Compound; Symmetry; System; Functional; Remark; Result
free-standing (001) slab of tetragonal (P42/nmc) HfO2 with 3 cation layers; -; pristine surface, fixed symmetry, indexed using lattice parameters 3.6, 3.6 and 5.2 Å; r2SCAN+rVV10; "not checked against measurements; keeps its phase only while its symmetry is held"; "ECoN in cation layer 1 from the surface (mean of both sides) 4.5; ECoN in cation layer 2 from the surface (mean of both sides) 5.2"
bcc Mo(211) with a flat, clean surface; -; 146 Å² surface cell; r²SCAN; -; surface interlayer relaxation Δd_12/d_0 (negative for contraction) -16.6 %
the (1 0 11)[010] symmetric tilt grain boundary in C11b MoSi2; -; -; r²SCAN; not checked against measurements; "grain-boundary energy γ_GB 2.249 J/m2; V_xs/A 0.35 Å"
amorphous SiO2 with 4.1 OH groups/nm²; -; "C atom (in a molecule with no bond to the surface; bonded to 3 H and Hf; C-Hf 2.27 Å) of intact adsorbed HfCp2Me2, 0.69 nm⁻² coverage"; r2SCAN on r2SCAN+rVV10 geometries; "one small patch, and a learned potential made the glass; the surface is metastable, as it has a lower form"; "ground-state partial charge on C from Bader analysis -0.49 e; q_Bader(C) with the core hole (hole charge included) -1.25 e; screening electrons gained by the adsorbate with the core hole (Bader count, which overstates charge transfer) 0.06"
H–Si(100)(2×1) with one Si–H bond per dimer atom; -; "Ti atom (in C6H18N3Ti; bonded to 3 N, and to Si of the surface) of the adsorbed product of the step Si-H* + Ti(NMe2)4 → Si-Ti(NMe2)3* + HNMe2, 0.85 nm⁻² coverage"; PBEsol ΔSCF on r2SCAN+rVV10 geometries; "its lab check passed, but had no case like this; its calibration, in a metal, may not carry over; the product may have lower forms; less sure for a transition metal in a compound"; Ti 2p3/2 core-level binding energy (CLBE, from the surface's pre-adsorption vacuum level, aligned to one measured peak) 460.04 eV
amorphous oxide with a metal composition of In:Ga:Zn = 5:1:3; -; "O atom (bonded to 3 In and 1 Zn; to 2 In and 1 Zn without the defect; 2.75 Å from the defect) at an O vacancy holding one H (charge +1; as H on metal; the missing O was bonded to 3 In and 1 Zn; nearest metals Zn at 1.6 Å, In at 2.1 Å, In at 2.6 Å, Zn at 3.0 Å and In at 3.0 Å)"; r²SCAN; "not checked against measurements; a learned potential made the glass; without the cell's charged background, about 0.2 eV higher per unit of positive charge; with the core hole its sign may differ"; "initial-state ΔBE(O 1s) vs. the O mean in the defect-free film 0.51 eV; initial-state O 1s core-level binding energy shift relative to the same atom in the defect-free structure 0.58 eV"
CoSi2(110) slab with Co/Si termination and a NH adsorbate layer; -; lateral cell area: 1.21 nm²; optB88-vdW//rev-vdW-DF2; "not checked against measurements; the surface itself rearranges"; "ΔE_f per adsorbate at 8.2 nm^-2 vs. NH3(g) and H2(g), mean -0.64 eV; ΔE_f per adsorbate at 9.1 nm^-2 vs. NH3(g) and H2(g), mean -0.56 eV; ΔE_f per adsorbate at 9.9 nm^-2 vs. NH3(g) and H2(g), mean -0.50 eV"
EtCp adsorbed on Ru(10-15); -; -; RPBE//rev-vdW-DF2; the same calculation in rev-vdW-DF2 missed its lab check; E_f (vs. CH4(g), H2(g)) 6.82 eV
InGaZnO4 quenched into the amorphous state at 270 K ps⁻¹; -; "O atom (bonded to 1 In, 1 Ga and 2 Zn; 2.62 Å from the defect) at interstitial H (charge -1; as H on metal; nearest metals Zn at 1.7 Å, Zn at 1.7 Å, Zn at 2.4 Å, Zn at 2.5 Å and Zn at 3.0 Å)"; r²SCAN; "such values missed their lab check; a learned potential made the glass; usually not the lowest form at this charge"; "¹⁷O C_Q 3.70 MHz; η (EFG) 0.35"
clean Cu2O(111); -; ordered monolayer of the carboxylic acid C12H22O2 (R-COOH → RCOO* + H*, R = undec-10-enyl, H* on a surface anion); rev-vdW-DF2; "not checked against measurements; a non-stoichiometric surface may be more stable; a small difference, which magnifies errors; at one density or more, not every molecule is bonded to the surface; at one density or more, protons moved, so the layer isn't quite the equation's product; at one density or more, includes a rearrangement of the surface"; grafting energy per additional molecule between grafting densities of 3.23 and 4.84 nm⁻² (negative = favourable) -1.6 eV
an O vacancy in amorphous In-Zn oxide (In:Zn = 1:3); -; mean over samples; HISS; "a learned potential made the glass; not checked against measurements"; macroscopic migration barrier, highest saddle on the easiest long-range path minus deepest-site energy, q = +2 1.60 eV
CuI(110); -; reaction Cu* + I* + TMEDA(g) → Cu vacancy + CuI(TMEDA)(g) (TMEDA = tetramethylethylenediamine) at a top Cu atom (originally bonded to 3 I), 1.52 nm² cell; RPBE//r2SCAN+rVV10; "not checked against measurements; includes a rearrangement of the surface; the vacancy's form may be peculiar to r2SCAN+rVV10"; ΔE_rxn per atom removed (overall reaction) 0.34 eV
isolated neutral Li–Kr atom pair; -; lowest electronic state found, classical scattering, repulsive part of the potential, vs. center-of-mass energy; scalar-relativistic LDA; not checked against measurements; "MTCS at 100 eV 2.04 Å²; MTCS at 300 eV 0.984 Å²; MTCS at 1000 eV 0.393 Å²; MTCS at 3000 eV 0.143 Å²"
pristine NiAl(110); -; intact adsorbed HCHO, 1.08 nm⁻² coverage; r2SCAN on r2SCAN+rVV10 geometries; -; work function after adsorption 4.57 eV
4H-carborundum; -; W interstitial (W(i)), total magnetization (μB): 0 for q = +2, 1 for q = +1; HISS; such values missed their lab check; "photoluminescence linewidth at 0 K for recombination of a conduction-band electron with the defect in charge state +2 0.32 eV; emission linewidth at 0 K for hole capture by the +1 charge state 0.30 eV"
palladium cobalt oxide delafossite; -; geometry optimized at the r²SCAN level; HSE06 + Boltzmann transport with a constant relaxation time; "the same calculation in r2SCAN missed its lab check on Hall coefficients for a constant mean free path; the mean Hall coefficient's sign depends on the scattering that is assumed; so anisotropic that a polycrystal's value can lie far from the mean; numerically unsure, as it hardly conducts in one direction"; "ordinary R_H (B ∥ a, B → 0, 295 K) -0.138 ×10⁻¹⁰ m³/C; R_H (ordinary, B → 0, B ∥ c, T = 295 K, negative if electron-like) -2.70 ×10⁻¹⁰ m³/C; low-field ordinary Hall constant at 295 K, averaged over field directions (positive if hole-like) -0.993 ×10⁻¹⁰ m³/C"
CH3C on the Si/Ti-terminated C54 TiSi2(131) surface (a < b < c setting); -; -; rev-vdW-DF2; -; "net atoms-in-molecules (AIM) charge of the adsorbate -1.45 e; adsorbate-induced work function change, one adsorbate per 1.11 nm² -0.21 eV; highest unscaled harmonic adsorbate frequency ω_max 2988 1/cm"
amorphous In-Ga-Zn oxide (In:Ga:Zn = 2:1:1); -; O atom (bonded to 4 In at 2.08 to 2.36 Å), defect-free, quenched sample 1; r²SCAN; "such values missed their lab check; a learned potential made the glass; the sign means little, as η is near 1"; "¹⁷O C_Q -1.84 MHz; η (EFG) 0.93"
*SiICH2CHCH2 → *CH2CHCH2 + *SiI on the Si-terminated (111) facet of NiSi2; -; -; r2SCAN+rVV10//rev-vdW-DF2; not checked against measurements; surface reaction energy ΔE, each adsorbate in its own cell 0.44 eV
amorphous oxide with a metal composition of In:Ga:Zn = 1:2:1; -; O atom (bonded to 1 In and 2 Ga at 1.85 to 2.14 Å), quenched sample no. 4, free of defects; HSE06 on r2SCAN geometries; "such values missed their lab check; a learned potential made the glass"; ¹⁷O C_Q 5.02 MHz
gas-phase dissociative ionization e⁻ + BMe2Cl → BMe2 + Cl⁺ + 2 e⁻; -; -; B2GP-PLYP-D3(BJ)//ωB97X-D3(BJ); not checked against measurements; minimum energy thermochemically required for the reaction at 0 K 18.17 eV
Rh5Si3; Pbam; r2SCAN-optimized geometry with lattice parameters c < a < b; r2SCAN + Boltzmann transport with a constant relaxation time; this method missed its lab check on Hall coefficients for a constant mean free path; "ordinary R_H (B ∥ a, B → 0, 295 K) 1.13 ×10⁻¹⁰ m³/C; 295 K ordinary Hall coeff. (low field, B along b, − for electrons, + for holes) 1.83 ×10⁻¹⁰ m³/C; R_H (ordinary, B → 0, B ∥ c, T = 295 K, negative if electron-like) 0.046 ×10⁻¹⁰ m³/C; low-field ordinary Hall constant at 295 K, averaged over field directions (positive if hole-like) 1.00 ×10⁻¹⁰ m³/C"
polar o-phase (Pca21) ZrO2 (110) film with 8 layers of metal ions and vacuum on both sides; -; polarization along c, NH substituted for O on both surfaces, 3 per surface per 37 Å² cell; HSE06 on r2SCAN+rVV10 geometries; "not checked against measurements; sensitive to the arrangement of H; the k-mesh can miss a band edge"; "depth of the bulk conduction band minimum below the higher of the two surface vacuum levels 1.25 eV; depth of the bulk conduction band minimum below vacuum on the lower-vacuum-level side 0.72 eV"
amorphous In-Zn mixed oxide with a molar In-to-Zn ratio of 1:5; -; "H atom (neighbours Zn at 1.67 Å (which has 3 O), Zn at 1.68 Å (3 O); nearest O at 2.27 and 2.49 Å) at interstitial H (charge 0; as H on metal; nearest metals Zn at 1.7 Å, Zn at 1.7 Å, In at 2.8 Å, Zn at 3.0 Å and In at 3.0 Å)"; HSE06 on r2SCAN geometries; "a learned potential made the glass; the structure isn't a minimum in HSE06; this form is never the stable one in HSE06"; "isotropic ¹H HFCC 412 MHz; smallest-magnitude eigenvalue of the ¹H hyperfine matrix 411 MHz; middle eigenvalue of the ¹H hyperfine matrix (ordered by magnitude) 412 MHz; ¹H hyperfine coupling tensor principal component (largest in magnitude) 413 MHz"